{"formula": "molybdenum disilicide (MoSi2)", "sg": "I4/mmm, tetragonal", "case": "free-standing [110] nanowire (d = 0.82 nm), Mo6Si12 per period, 18 atoms in total", "xc": "r2SCAN meta-GGA", "remark": "this method missed its lab check on elements' work functions; magnetic here, unlike the bulk, perhaps spuriously", "WF [eV]": 4.70}
{"formula": "breaking of the Y-O bond in a cluster model of Y2O3, YCl2(H2O)-OY(OH)2(H2O), by aqueous H2O2 along a pathway that preserves the latter's O-O bond", "case": "3 extra explicit H2O, [etchant] = 1 M, incoming ligand coordinates to the metal first", "xc": "r2SCAN-D4/SMD//B3LYP-D4", "remark": "this method missed its lab check; the change with temperature is unreliable; the metal has fewer neighbors than in many solids, so may react far more easily than its film; the metal may hold too few waters; ωB97M-V's barriers on metals are below measured ones; forms with a further bridge, which can be much lower, were left out", "decadic logarithm of the Eyring–Polanyi rate per bond in s⁻¹ at 80 °C with etchant at 1 mol dm⁻³": 7.2}
{"formula": "amorphous Si36N22C28H54 (SiCN:H, [H] = 39 at.%)", "case": "one HF molecule, most favorable site in one cell, center to nearest glass atom 1.75 Å before insertion, shortest contact after insertion 1.49 Å for H–N", "xc": "r2SCAN on r2SCAN+rVV10 geometries", "remark": "not checked against measurements; the glass is a bond-switching model; for the intact gas, which may also react with the glass", "incorporation energy E_inc (free-gas reference, negative means bound) [eV]": -0.66}
{"formula": "a-In–Ga–Zn–O with cation ratio In:Ga:Zn = 3:1:1", "case": "O atom (bonded to 2 In, 1 Ga and 1 Zn; 2.94 Å from the defect) at an O vacancy holding one H (charge +1; as H on metal; the missing O was bonded to 2 In and 2 Zn; nearest metals Zn at 1.8 Å, In at 2.2 Å, Zn at 2.6 Å, In at 3.1 Å and Ga at 3.1 Å)", "xc": "r2SCAN meta-GGA", "remark": "such values missed their lab check; a learned potential made the glass", "¹⁷O NMR quadrupolar coupling parameter C_Q [MHz]": 1.78, "asymmetry parameter η of the electric field gradient tensor": 0.74}
{"formula": "gas-phase bond cleavage in MoCl(CO)3⁻ yielding Mo(CO)3 + Cl⁻", "xc": "ωB97M-V//ωB97X-D3(BJ)", "remark": "not checked against measurements", "dissociation energy D_0 [eV]": 3.41}
{"formula": "amorphous InGaZnO4 (cooled at 270 K/ps)", "case": "In atom (neighbours O at 2.02, 2.10, 2.13, 2.14 and 2.40 Å; nearest metal Zn at 2.90 Å; 2.48 Å from the defect) at an O vacancy (charge +1; the missing O was bonded to 2 In and 1 Zn; nearest metals Zn at 1.9 Å, In at 2.2 Å, In at 2.5 Å, Zn at 2.8 Å and Zn at 3.1 Å)", "xc": "HSE06 on r2SCAN geometries", "remark": "not checked against measurements; a learned potential made the glass; this method's Ga and In couplings were 30 to 70% too small in two measured radicals; the isotropic part lacks core polarization; this form is never the stable one in HSE06", "Fermi contact term for ¹¹⁵In [MHz]": 45.7, "principal value of A(¹¹⁵In) with the smallest magnitude [MHz]": 44.0, "¹¹⁵In HFCC (intermediate-magnitude principal component) [MHz]": 44.8, "principal ¹¹⁵In hyperfine coupling constant of greatest magnitude [MHz]": 48.3}
{"formula": "aqueous [Co(NO3)2(H2O)3]", "case": "octahedral, quartet, ligand bound by 3 O; ligand, in any protonation state: nitrate", "xc": "ωB97M-V/SMD//B3LYP-D4 with 12 explicit outer waters", "total outer-water charge (IAO) [e]": 0.21}
{"formula": "amorphous SiO2 with a methylated surface, used as a model of SiOCH, having 2.8 Si-CH3 and 1.4 OH per square nanometer", "case": "reaction [CH2O3S]H* + RuO4 → [CH2O3S]ORuO2(OH)* at a full inhibitor layer of methanesulfonic acid (bound by MeSO3H + OH* → CH3SO3* + H2O; 0.7 per nm²), 1.45 nm² supercell", "xc": "r2SCAN+rVV10", "remark": "an unconfirmed saddle; one patch of a glass that a learned potential made; the slab may have a lower form", "transition-state H–O distance (reacting atoms) [Å]": 1.10, "transition-state C–O distance (reacting atoms) [Å]": 2.24, "transition-state C–H distance (reacting atoms) [Å]": 1.51}